First-principles data

Compound & Case & Method & Remark & Result \\
\hline
H/Si(100)-(2×1) with H-Si-Si-H dimers & etch step (*Si)2(*SiH)SiBr + H2O(g) → (*Si)2SiBr(OH) + *SiH2 (H2O breaking the Si-Si dimer bond), 1.18 nm² cell & HSE06-D3(BJ)//r2SCAN+rVV10 with a ωB97M-V cluster correction & not checked against measurements & binding energy of the reactant to the surface (negative if bound) -0.25 eV; reaction energy from separated reactants to product -0.90 eV \\
amorphous HfO$_{2}$ with 6.7 OH/nm² & reaction O-H* + MoO2Cl2 → O-MoO2Cl* + HCl (first ligand exchange), 1.19 nm² cell & HSE06-D3(BJ)//r2SCAN+rVV10 & not checked against measurements; one patch of a glass that a learned potential made & binding energy before reaction (negative if bound) -1.88 eV; reaction energy from separated reactants to separated products, best site found -1.31 eV \\
amorphous SiO$_{2}$ with an OH coverage of 4.1 nm⁻² & etch step (*O)3Si(OH) + H2O(g) → (*O)2Si(OH)2 + *OH (H2O breaking the Si-O back bond), at a site where one Si atom starts bonded to O at 1.60, O at 1.63, O at 1.64, O at 1.64 Å, 1.45 nm² cell & RPBE//r2SCAN+rVV10 & not checked against measurements; one patch of a glass that a learned potential made; one site of one small amorphous model; the surface is metastable, as it has a lower form & initial-state adsorption energy E$_{ads}$ (negative values indicate binding) -0.24 eV; reaction energy from the separated reactants to the product -0.60 eV; minimum ΔE$_{rxn}$ over the sites sampled (separated reactants → product) -0.84 eV \\
β-Si$_{3}$N$_{4}$(0001) with surface densities of 6.0 NH$_{2}$/nm² and 6.0 NH/nm² & etch step (*N)2SiF2 + H2(g) → (*N)SiHF2 + *NH (H2 breaking the Si-N back bond; once the site has reacted with 1 HF; the site also has a dative bond to *NH2), 1.50 nm² cell & RPBE//r2SCAN+rVV10 & not checked against measurements & initial-state adsorption energy E$_{ads}$ (negative values indicate binding) 0.01 eV \\
fluorinated β-Ga2O3(010), with 2.9 terminal F and 8.7 bridging F per nm² & etch step HF(g) → F (on 1 Ga) + H (on 1 O) (HF splitting its H-F bond, starting over Ga and O), 1.37 nm² cell & RPBE//r2SCAN+rVV10 & not checked against measurements; the surface is metastable, as it has a lower form & binding energy of the reactant to the surface (negative if bound) -0.71 eV; reaction energy from separated reactants to product 0.07 eV; energy of the same dissociation (from the separated reactants to its lowest product found, which may be bonded otherwise than in the equation) -0.32 eV \\
clean Si(001)-2×1 & reaction SiH2Cl2(g) → SiHCl2* + H* (dissociative adsorption) at neighbouring atoms of two dimers in one row (bare Ge and bare Ge), 2.36 nm² cell & rev-vdW-DF2//r2SCAN+rVV10 & not checked against measurements & binding energy before reaction (negative if bound) -0.44 eV \\
Cl/Ge(001)-(2×1), Cl-covered everywhere but the reaction site & reaction SiH4(g) → SiH3* + H* (dissociative adsorption) at the two atoms of one dimer (bare Ge and bare Ge), 2.56 nm² cell & RPBE//r2SCAN+rVV10 & not checked against measurements; the adsorbed state is at another site & binding energy before reaction (negative if bound) 0.15 eV \\
Ru(0001), with a quarter layer of O in hcp hollows (2×2) & etch step HF(g) → F (on 1 Ru) + H (on 1 O) (HF splitting its H-F bond, starting over Ru and O), 1.01 nm² cell & rev-vdW-DF2//r2SCAN+rVV10 & not checked against measurements & initial-state adsorption energy E$_{ads}$ (negative values indicate binding) -0.39 eV; reaction energy from the separated reactants to the product -0.31 eV \\
α-Al$_{2}$O$_{3}$(0001) with no adsorbates & reaction CCTBA → CO* + C11H10Co2O5* (dissociative adsorption), 1.37 nm² cell & RPBE//r2SCAN+rVV10 & not checked against measurements; a more strongly bound state lies off this path & binding energy before reaction (negative if bound) 0.05 eV \\
TiC (100) surface, no adsorbates & etch step NF3(g) → F (on 1 Ti) + NF2 (on 1 Ti) (NF3 breaking its N-F bond), 1.21 nm² cell & RPBE//r2SCAN+rVV10 & not checked against measurements & initial-state adsorption energy E$_{ads}$ (negative values indicate binding) 0.17 eV \\
fluorinated monoclinic ZrO2(-111), with 18.0 F per nm² & ligand transfer F* + Hacac → acac* + HF, which hands acac to a top Zr atom (originally bonded to 5 F and 3 O), 1.33 nm² cell & HSE06-D3(BJ)//r2SCAN+rVV10 & not checked against measurements; the starting site has a lower form; the surface is metastable, as it has a lower form & initial-state adsorption energy E$_{ads}$ (negative values indicate binding) -1.39 eV; overall reaction energy for the lowest-energy surface structure found, separated reactants to separated products -0.55 eV \\